Calculated properties

With DFT-PBEsol, we obtain for C2 Hf1 Ta1 (space group P4/mmm) (constrained to the TaNbC$_{2}$ lattice) a ρ$_{ph}$(300 K) in the ab plane of 12.83 micro-ohm cm, a 300 K lattice-scattering resistivity along c of 10.37 micro-ohm cm, a λ$_{e}$-ph of 0.487 and an electronic mean free path at room temperature of 8.461 nm.
With DFT-PBEsol, we obtain for inverse perovskite Sc$_{3}$InC a density of states within about 0.2 eV of the Fermi energy of 0.152 states/eV per atom, a G$_{H}$ of 87.79 GPa, an E$_{VRH}$ of 206.2 GPa, a second-order elastic constant C$_{11}$ of 230.8 GPa, a second-order elastic constant C$_{12}$ of 42.93 GPa and a second-order elastic constant C$_{44}$ of 83.93 GPa.